Simulation summary

Compound & Symmetry & System & Functional & Work function [eV] \\
\hline
monoclinic FeCo$_2$Pt$_5$Ni$_2$(110) surface & P2/m & 4.6 Å slab & DFT-HSE06 & 4.95 \\